DFT results

| formula | space group | system | functional | remark | result |
|---|---|---|---|---|---|
| NiAs-type MgTe | P63/mmc | +1.5% biaxial strain in the (0001) plane, other dimensions held | AM05 | - | minimum optical phonon frequency ω_min at the Γ point (imaginary modes negative) 89.92 cm-1; mean clamped-ion dielectric constant 9.071; directionally averaged long-wavelength refractive index 3.012; signed birefringence (nε − nω) 0.017 |
| ScZn3AlO6 | R3m | - | PET-MAD-S 1.6+D3(BJ) (machine-learned potential) | - | bulk modulus B 173 GPa |
| AlGa2SbO7 | Cm, #8 | - | DFT-r2SCAN | - | theoretical smallest direct gap 2.606 eV |
| PbMg4SeTe4 | I4/mmm | - | HISS | - | atomic volume 26.7 Å³/atom |
| ScZrRh2 | Fm-3m, #225 | - | SG4 | - | E_form -0.85 eV atom⁻¹ |
| CoPt5 | P-62m | - | EAM (force field) | without LO-TO splitting | highest phonon wavenumber at q = 0 (without LO–TO splitting) 190 cm-1 |
| LuScO2S | P4mm, #99 | - | DFT-HSE06 | - | theoretical smallest direct gap 4.284 eV |
| Pt3Cu2 | R-3m | - | r²SCAN+D3(BJ) | doubtful: the average over energy may be far from the value at the Fermi level itself, and can even change the other way | electronic density of states near the Fermi level (within about 0.2 eV) 0.756 states/eV per atom |
| La4CuIn3 | Pmm2, #25 | - | DFT-r2SCAN | - | unit-cell edge length a 4.596 Å; lattice parameter b 4.796 Å; c lattice constant 11.28 Å; density 6.439 g cm⁻³; average distance from each atom to its closest neighbor 2.992 Å; minimum distance from La to its nearest neighbors 3.027 Å |
| CaZnSi2 | R-3m, #166 | - | r²SCAN+D3(BJ)+SOC | - | atomic volume 19.2 Å³/atom |
| KBaYWO6 | F-43m | - | PET-OMAD-S (machine-learned potential) | - | atomic volume 14.3 Å³/atom |
| Al5SbAs4 | Immm, #71 | - | DFT-PBEsol | - | minimum optical phonon frequency ω_min at the Γ point (imaginary modes negative) 53.44 cm-1 |